Simulation summary

When an ultrathin sheet of 2H-MoTe₂ (2 layers) is calculated with PBE, the VBM depth below vacuum is 4.82 eV. Measurements on MoTe2 (P63/mmc) find an ionisation energy of 4.9 eV ((0001) face, photoemission).